H/AlN(0001), with the reaction site excluded from the H coverage, reaction C2H5* → H* + C2H4(g) (β-hydride elimination; the group's β H atom goes to a surface Al atom that is two bonds from its site) at two neighbouring top atoms (Al-C2H5 and Al-H), H on three top atoms in four, 1.00 nm² cell / RPBE//r²SCAN+rVV10 (remark: not checked against measurements) / reaction energy with products at infinite separation: 1.22 eV / reaction energy, final state = products on the surface before desorption: 0.91 eV / product desorption energy: 0.31 eV
amorphous SiOCN with 11 at.% H (Si40O40N18C10H14 model), reaction Si-O + H2S → Si-SH + H-O of one molecule with one Si-O bond, at one 1.61 Å bond picked as typical, with the attacked Si bonded to 2 O, 1 N and 1 C, and the leaving O to 2 Si at an angle of 152° to the bond / r²SCAN+rVV10 (remark: this method missed its lab check on reaction energies; the glass is a bond-switching model; the attacked bond doesn't fully break) / ΔEr with respect to the isolated gas molecule and the empty glass host (exothermic if < 0): 1.94 eV
elementary step Rh(CH2CHCH2)(CH2CHCH)* + * → Rh(CH2CHCH2)* + CH2CHCH* on Rh(100) / rev-vdW-DF2 (remark: this method puts whole depositions too far uphill) / ΔrE for separately adsorbed species: 0.01 eV
GaN(0001), with OH on three in four of the top Ga atoms and H2O on the rest, reaction O-H* + ZnEt2 → O-ZnEt* + C2H6 (first ligand exchange), 1.05 nm² cell / rev-vdW-DF2//r²SCAN+rVV10 (remark: not checked against measurements; other bonds change too; the polar slab has an unscreened field) / net reaction energy including product desorption, from separated reactants to separated products: -2.07 eV / reaction energy from separated reactants to adsorbed products, before desorption: -2.28 eV / product desorption energy: 0.21 eV